Calculated properties

WSeS, isolated sheet, +1.5% uniaxial strain along the shortest lattice vector by PBE → mean nearest-neighbour distance 2.461 Å, thickness t measured between outermost atomic centres 3.453 Å, minimum first-shell distance around W 2.412 Å, longest W bond length in the first coordination shell 2.570 Å, in-plane lateral strain -0.294 %
SnPbAg2Te4 (No. 82), +1.6% biaxial strain in (001), no Poisson relaxation by PBEsol → mean nearest-neighbour distance 2.832 Å, minimum first-shell distance around Te 2.777 Å, longest Te bond length in the first coordination shell 3.135 Å
InSc2N3 (Immm), on the lattice of YSc2N3 by PBE → mean nearest-neighbour distance 2.281 Å, average In-site bond length (6 nearest neighbors) 2.374 Å
Ti2PbSrO6 (No. 25), applied [001]–[100] shear of +4.5% by r²SCAN → mean nearest-neighbour distance 1.999 Å, minimum first-shell distance around O 1.799 Å, longest O bond length in the first coordination shell 2.035 Å
AlCoRuTa (No. 99), +1.5% biaxial strain in (001), no Poisson relaxation by PBEsol → mean nearest-neighbour distance 2.614 Å, minimum first-shell distance around Co 2.599 Å, longest Co bond length in the first coordination shell 3.113 Å
RhGe (No. 62), +2.4% strain along [100], no Poisson relaxation by r²SCAN → mean nearest-neighbour distance 2.492 Å, minimum first-shell distance around Ge 2.492 Å, longest Ge bond length in the first coordination shell 2.920 Å
Co2IrTa (No. 123), applied [110]–[001] shear of +2.25% by PBE → mean nearest-neighbour distance 2.622 Å, minimum first-shell distance around Ta 2.622 Å, longest Ta bond length in the first coordination shell 2.664 Å
CrB-type WB, +1.5% strain along [001], no Poisson relaxation by r²SCAN → mean nearest-neighbour distance 2.113 Å, minimum first-shell distance around B 1.889 Å, longest B bond length in the first coordination shell 1.889 Å
GeSSe, sheet by PBE → mean nearest-neighbour distance 2.470 Å, thickness t measured between outermost atomic centres 3.062 Å, a-axis lattice constant 3.538 Å, length of lattice vector b 6.116 Å, average Ge-site bond length (6 nearest neighbors) 2.507 Å
InCuAu2 (No. 123), +3% biaxial strain in (001), no Poisson relaxation by PBE → mean nearest-neighbour distance 2.933 Å, minimum first-shell distance around Cu 2.933 Å, longest Cu bond length in the first coordination shell 3.073 Å
Pb2MgBr6 (P-3m1), on the lattice of Ba2MgBr6 by PBE → mean nearest-neighbour distance 2.915 Å, average Pb-site bond length (8 nearest neighbors) 3.341 Å
FeCoB2 (P21/m), +1.6% biaxial strain in the (001) plane, other dimensions held by PBE → mean nearest-neighbour distance 1.974 Å, minimum first-shell distance around B 1.829 Å, longest B bond length in the first coordination shell 1.838 Å
Ga6P2As3Sb (No. 8), applied [100]–[010] shear of +6.75% by r²SCAN → mean nearest-neighbour distance 2.413 Å, minimum first-shell distance around P 2.356 Å, longest P bond length in the first coordination shell 2.460 Å
Pb2HfBa3O9 (No. 25), at the lattice parameters of Ba3HfTi2O9 by PBE → mean nearest-neighbour distance 2.208 Å, average Pb-site bond length (5 nearest neighbors) 2.061 Å
BiSb5Se9, isolated sheet, uniaxial strain of +2.4% in the sheet plane, transverse to the shortest primitive vector, no Poisson relaxation by PBEsol → mean nearest-neighbour distance 2.820 Å, thickness t measured between outermost atomic centres 6.781 Å, minimum first-shell distance around Se 2.755 Å, longest Se bond length in the first coordination shell 3.015 Å
GeSi3 (No. 160), +4.5% biaxial strain in (0001), no Poisson relaxation by PBE → mean nearest-neighbour distance 2.429 Å, minimum first-shell distance around Si 2.393 Å, longest Si bond length in the first coordination shell 2.496 Å
SnTiO4 (I41md), on the lattice of GeTiO4 by PBE → mean nearest-neighbour distance 1.913 Å, average Sn-site bond length (6 nearest neighbors) 1.996 Å
Fe3Co4 (R-3m), +2.4% uniaxial strain along [11-20], other dimensions held by LDA → mean nearest-neighbour distance 2.374 Å, minimum first-shell distance around Fe 2.365 Å, longest Fe bond length in the first coordination shell 2.440 Å
Sr3TiMoO7 (I4mm), +3% biaxial strain in the (100) plane, other dimensions held by PBE → mean nearest-neighbour distance 2.173 Å, minimum first-shell distance around O 1.969 Å, longest O bond length in the first coordination shell 2.124 Å
BaSrTi2O6 (P4/mmm), +2.4% biaxial strain in the (100) plane, other dimensions held by PBE → mean nearest-neighbour distance 2.179 Å, minimum first-shell distance around Ti 1.990 Å, longest Ti bond length in the first coordination shell 2.092 Å
HfCu3CsSe4 (No. 215), at the lattice parameters of RbCu3HfSe4 by PBEsol → mean nearest-neighbour distance 2.538 Å, average Cs-site bond length (4 nearest neighbors) 2.963 Å
CoNiSi2 (P4/mmm), on the lattice of CoPtSi2 by PBEsol → mean nearest-neighbour distance 2.505 Å, average Ni-site bond length (14 nearest neighbors) 2.698 Å
Nb4CN3 (No. 44), +3.6% strain along [010], no Poisson relaxation by PBEsol → mean nearest-neighbour distance 2.250 Å, minimum first-shell distance around C 2.247 Å, longest C bond length in the first coordination shell 2.252 Å
wurtzite ZnS, -1.5% biaxial strain in (0001), no Poisson relaxation by PBE → mean nearest-neighbour distance 2.333 Å, minimum first-shell distance around S 2.333 Å, longest S bond length in the first coordination shell 2.344 Å